First-principles data

We ran r2SCAN+U on WFeHg2O6 (space group P-1, No. 2) and found that its calculated least direct gap is 2.56 eV.

When Be2Cs4TeS3 (space group Pmc21, No. 26) is calculated with HSEsol, the calculated band gap is 3.17 eV.